DFT results

crystal & symmetry & system & functional & remark & result & expt. \\
\hline
NiCu4 & R-3m & uniaxially strained by +1.2% along [0001] & GGA-PBEsol & - & lattice constant a 2.487 Å; lattice constant c 31.09 Å; density 9.358 g/cm³; mean distance to the nearest neighbour 2.487 Å; shortest distance from Ni to its first shell of neighbours 2.487 Å; longest distance from Ni to its first shell of neighbours 2.494 Å & - \\
Ni3Sn-type MoRh3 & - & - & GGA-PBEsol & doubtful: it includes the strain energy of another functional's geometry & formation energy -0.3 eV/atom & - \\
As2S3 & - & sheet & revPBE+D3 & - & calculated band gap 1.1 eV & - \\
CoAgSi2 & Pmn2_1 & - & GGA-PBEsol & - & longest distance from Ag to its first shell of neighbours 2.989 Å & - \\
wurtzite BeSe & P6_3mc & - & GFN1-xTB (tight binding) & - & elastic constant C44 58.88 GPa & - \\
HgFeAl4Se8 & F-43m & - & r²SCAN & doubtful: it includes the strain energy of another functional's geometry & formation energy -0.8 eV/atom & - \\
alpha-NaCoO2 & - & 5 GPa & revPBE & - & calculated band gap 1.0 eV & - \\
Sr2HfSnO6 & P4/mbm & - & PBE0 & doubtful: it includes the strain energy of another functional's geometry & energy relative to the I4/m order 7.833 meV/atom & - \\
CrP & P63/mmc & - & r²SCAN & doubtful: it includes the strain energy of another functional's geometry & formation energy -0.4 eV/atom & CrP (Pnma): formation enthalpy -106.7 kJ/mol (298 K, relative to red phosphorus) \\
MgCd4Se5 & I-4m2 & -1% uniaxial strain along [110] & PET-OMAD-S (machine-learned potential) & - & volume 28 Å³/atom & - \\
TiReS3Te & P3m1 & - & PBE+D3(BJ) & - & formation energy -0.6 eV/atom & - \\
MgGa5P4 & R3m & - & LDA & - & density of states within about 0.2 eV of the Fermi level 0.278 states/eV per atom & - \\